Simulation summary

HfBr2I2 (P-1, #2), I-site Te, 1 in 12
functional: r2SCAN+D3(BJ)-ATM
net magnetic moment of the simulation cell (spin only): 1 μB
largest local spin magnetic moment μ_spin: 0.537 μB

Mn2FeAl (Fm-3m, #225)
functional: WC
remark: not the ground state
density of states within about 0.4 eV of the Fermi energy: 1.138 states/eV per atom
spin polarization ratio near the Fermi energy: 27.21 %
largest local spin magnetic moment μ_spin: 2.458 μB

Ca2HfZrSb4 (P2/m, #10)
functional: v2-sregTM
density of states within about 0.4 eV of the Fermi energy: 0.250 states/eV per atom

Ru2Pt3 (R-3m, #166)
functional: HSE
remark: doubtful: it includes the strain energy of another functional's geometry
formation energy: 0.00 eV per atom